{"formula": "interstitial C near the interface of amorphous Al2O3 on amorphous InGaZn4O7", "case": "1.3 Å into the amorphous Al2O3 from interface 2, bonded to 2 O + 1 Zn at charge +2, bonded to 1 Al + 1 In + 2 O at charge 0", "xc": "HISS", "remark": "one site in one model; one charge is only metastable; includes a wider rearrangement of the stack; not converged with the cell's size; its depth differs with its charge; the same calculation in HSE06 missed its lab check", "trap energy E_T − E_V for the +2/+1 transition, with respect to the a-InGaZn4O7 valence band [eV]": 3.60}
{"formula": "interstitial O near the interface of amorphous HfO2 on amorphous InGaZn4O7", "case": "0.1 Å into the amorphous HfO2 from interface 2, bonded to 1 O at charge +2, bonded to 2 Hf + 1 In at charge -2", "xc": "TASK", "remark": "one site in one model; the same calculation in HSE06 missed its lab check", "trap energy E_T − E_V for the +1/0 transition, with respect to the a-InGaZn4O7 valence band [eV]": 1.11}